DFT results

The $\mathrm{Ge_{In}}$–$\mathrm{N_{O}}$ center in bixbyite indium(III) oxide in Ia$\bar{3}$ was studied in r²SCAN, where its transition level ε(0/+3) measured from the VBM equals 0.75 eV.

The point defect $\mathrm{As_{Ge}}$ in orthorhombic germanium monosulfide in Pnma was studied in HSE, where its transition level ε(-1/+1) measured from the VBM equals 1.12 eV and its transition level ε(-1/+1) measured down from the CBM equals 0.57 eV.

The point defect $\mathrm{P_{i}}$ in GaAlP$_2$ in R3m was studied in HSE, where its transition level ε(0/+1) measured from the VBM equals 0.91 eV, its transition level ε(0/+1) measured down from the CBM equals 1.35 eV, its transition level ε(-1/0) measured from the VBM equals 1.11 eV and its transition level ε(-1/0) measured down from the CBM equals 1.16 eV.

Interstitial O in Al2Ge2O7 in C2/c was studied in r2SCAN with HSE06 band edges, where its transition level ε(-2/-1) measured from the VBM equals 2.85 eV and its transition level ε(-2/-1) measured down from the CBM equals 2.77 eV.